compound & symmetry & system & theory & remark & E_form [eV] \\
\hline
Y2MnZrS6 & R3 & neutral zirconium-on-yttrium antisite defect (ZrY) (site 2 of 2), 30-atom simulation cell, with respect to the elemental phases & hybrid DFT (HSE06) & doubtful: it includes the strain energy of another functional's geometry & 1.83 \\